formula, symmetry, system, theory, remark, core-level K 2p binding-energy shift (relative to interstitial K at charge +1) [eV], initial-state part of the K 2p shift (relative to interstitial K at charge +1) [eV], final-state (screening) part of the K 2p shift (relative to interstitial K at charge +1) [eV]
α-quartz SiO2, P3_221, "C–K defect pair (C_Si–K_i), charge +1, atom: K with 8 O at 2.39 to 3.21 Å, 1 C at 2.95 Å and 3 Si at 3.02 to 3.05 Å, part of the defect", r2SCAN ΔSCF, "such values missed their lab check, which had only other elements", -0.15, -0.14, -0.01